DFT results

- amorphous Si3N4, surface groups: 4.3 NH2/nm² + 4.3 NH/nm², reaction N-H* + Ru(EtCp)2 → N-Ru(EtCp)* + EtCpH (Ru(EtCp)2 = bis(ethylcyclopentadienyl)ruthenium) at a full inhibitor layer of trichloro(propyl)silane (bound by Si(nPr)Cl3 + H* → SiC3H7Cl2* + HCl; 2.6 per nm²), less one molecule per cell,, 1.16 nm² cell: r2SCAN+rVV10 (remark: one patch of a glass that a learned potential made; the slab has a lower form) TS bond length of the reacting H–C pair 1.35 Å, TS bond length of the reacting Ru–N pair 2.27 Å, TS bond length of the reacting N–H pair 1.37 Å, shortest reacting Ru–C distance at the TS (of 5) 2.30 Å, largest of 5 reacting Ru–C interatomic distances at the saddle point 3.41 Å
- densified a-SiO2 with one extra Al atom, charge +1, mean over cells: r2SCAN meta-GGA (remark: the glass is a bond-switching model) Bader atomic charge of Al at the TS of the hop 1.67 e, net spin moment at the migration saddle point 0 μB, nearest-neighbour distance of Al at the migration saddle point 1.87 Å, deformation energy of the glass at the diffusion transition state 3.30 eV
- pristine Co(0001), reaction WF6 → WF5* + F*, 0.84 nm² cell: r2SCAN+rVV10 (remark: not checked against measurements) ΔE_r for forming the adsorbed products from the non-interacting reactants, with the surface annealed -1.29 eV
- aluminum- and cerium-doped Pca2_1 HfO2 with the two dopants on 12.5% and 6.25% of the cation sites respectively and 3.12% of the O sites vacant for charge compensation, stress-free, one quasi-random Hf26Al4Ce2O62 cell, uniform polarization reversal with the polar and spacer layers swapping roles: DFT (PBEsol) (remark: the same calculation in r2SCAN+rVV10 missed its lab check; real films switch at far lower fields) intrinsic coercive field from the maximum slope of the switching path, forward 7.8 MV/cm, ideal coercive field from the steepest point of the switching energy profile, backward 4.0 MV/cm